First-principles data

orthorhombic ordered Zn0.75Cd0.25S0.75Se0.25 [Amm2]; Stillinger-Weber (force field); bulk elastic modulus: 80 GPa